Crystal, Symmetry, System, Functional, Remark, Result
Ba4TiO6, "R-3c, #167", -, r²SCAN, -, "largest eigenvalue of κ_lat (r2SCAN, phonon BTE, T = 300 K) 2.39 W m⁻¹ K⁻¹"
Li3LaSb2, "P-3m1, #164", -, r²SCAN, -, "largest eigenvalue of κ_lat (r2SCAN, phonon BTE, T = 300 K) 3.96 W m⁻¹ K⁻¹"
MnSnF6, R-3, temperature: 300, r²SCAN, without scattering by spins, "largest eigenvalue of κ_lat (r2SCAN, phonon BTE, T = 300 K) 4.47 W m⁻¹ K⁻¹; isotopically pure average lattice thermal conductivity at room temperature (r2SCAN, BTE) 3.65 W m⁻¹ K⁻¹; lattice thermal conductivity κa at room temperature from r2SCAN BTE calculations 3.23 W m⁻¹ K⁻¹; b-axis lattice thermal conductivity at room temperature from the Boltzmann transport equation with r2SCAN 3.23 W m⁻¹ K⁻¹; c-axis lattice thermal conductivity at room temperature from the Boltzmann transport equation with r2SCAN 4.47 W m⁻¹ K⁻¹"
Ba2BiInS5, "Cmc2_1, #36", -, r2SCAN+rVV10, -, "largest eigenvalue of κ_lat (r2SCAN, phonon BTE, T = 300 K) 2.80 W m⁻¹ K⁻¹"
cubic gallium nitride, -, -, r²SCAN, -, "largest eigenvalue of κ_lat (r2SCAN, phonon BTE, T = 300 K) 224.07 W m⁻¹ K⁻¹"
magnesium germanium arsenide (MgGeAs2), "I-42d, #122", -, r²SCAN, -, "largest eigenvalue of κ_lat (r2SCAN, phonon BTE, T = 300 K) 17.08 W m⁻¹ K⁻¹"
LiGaTeS, "I2_12_12_1, #24", -, r²SCAN, -, "largest eigenvalue of κ_lat (r2SCAN, phonon BTE, T = 300 K) 5.87 W m⁻¹ K⁻¹"
CaTe3O8, "C2/c, #15", -, r²SCAN, -, "largest eigenvalue of κ_lat (r2SCAN, phonon BTE, T = 300 K) 5.80 W m⁻¹ K⁻¹"